First-principles data

high quartz (SiO₂) | PBEsol (remark: doubtful: it includes the strain energy of another functional's geometry) | energy relative to the P1 phase -28.61 meV atom⁻¹